Calculated properties

1. SrCuGe (No. 44): r²SCAN interband contribution to ε2 at 0.5 eV 17, interband contribution to ε2 at 0.75 eV 15, interband contribution to ε2 at 1 eV 8.7, interband contribution to ε2 at 1.25 eV 12, interband contribution to ε2 at 1.5 eV 13, interband contribution to ε2 at 2 eV 16
2. Hf2W3Si4 (No. 14): r²SCAN interband contribution to ε2 at 3 eV 13, interband contribution to ε2 at 5 eV 12
3. Ca2LaAg2Sn2 (No. 166): r²SCAN interband contribution to ε2 at 0.5 eV 15, interband contribution to ε2 at 0.75 eV 9.8, interband contribution to ε2 at 1 eV 11, interband contribution to ε2 at 1.25 eV 18, interband contribution to ε2 at 1.5 eV 21, interband contribution to ε2 at 2 eV 17
4. Pt5Cu2Si (No. 55): r²SCAN interband contribution to ε2 at 3 eV 12, interband contribution to ε2 at 5 eV 6.7